orthorhombic ordered In0.25Ga0.75As (space group Pmm2), biaxially strained by +1% in the (010) plane by vdW-DF3-opt2 => energy relative to the unstrained cell 1.824 meV/atom, mean in-plane stress, positive in tension 1.200 GPa